- SrAgIn4 (Cmcm, no. 63): anisotropic Eliashberg theory in r2SCAN anisotropic Migdal–Eliashberg critical temperature Tc (r²SCAN, SOC-corrected where applicable) 0.7 K